Within r2SCAN on r2SCAN+rVV10 geometries, a free-standing (-111) film of 6 cation layers cut from monoclinic (P21/c) Hf0.5Zr0.5O2 (Hf and Zr in alternate planes, with 2 H2O taken up on each face, doped with 1 La for Hf and 1 interstitial H per 44 Å² cell, dopants in the middle layers) (remark: not checked against measurements) is found to have a solution energy relative to hexagonal La2O3, H2O and monoclinic HfO2 of 0.895 eV per La. Within one-shot HSE06 on r2SCAN+rVV10 orbitals and geometries, an unsupported 6-cation-layer slab model of the rutile (P42/mnm) TiO2 (110) surface (dopants in the second cation layer: 1 La for Ti and 1 interstitial H in a bare 2×1 cell of 38 Å²) (remark: not checked against measurements) is found to have a solution energy (taking up hexagonal La2O3 and H2O and giving off rutile TiO2) of 1.090 eV per La. a free-standing (001) slab of monoclinic (P21/c) ZrO2 with 6 cation layers ((2×1) slab cell, clean, 1 La-for-Zr and 1 F-for-O substitutions per 54 Å² surface unit cell, dopants in the surface cation plane) was studied in PBEsol on r2SCAN+rVV10 geometries (remark: not checked against measurements), where its solution energy of La taking up hexagonal La2O3 and HF and giving off monoclinic ZrO2 and H2O equals -2.247 eV per La and its ΔE_vac(doped) − ΔE_vac(undoped) with ΔE_vac taken as dopant-side face minus far face equals -1.36 eV. a free-standing (111) slab of monoclinic (P21/c) HfO2 with 6 cation layers (bare, doped with 1 La for Hf and 1 interstitial H per 49 Å² cell, dopants in the middle layers) was studied in LDA on r2SCAN+rVV10 geometries (remark: not checked against measurements), where its solution energy relative to hexagonal La2O3, H2O and monoclinic HfO2 equals 0.619 eV per La and its absolute difference in vacuum-level step between the doped and undoped films equals 0.04 eV.